Calculated properties

Q: What does SevenNet-l3i5 (machine-learned potential) give for cubic GaO (space group F-43m)?
A: The relative energy vs. the Immm polymorph is 431.2 meV atom⁻¹.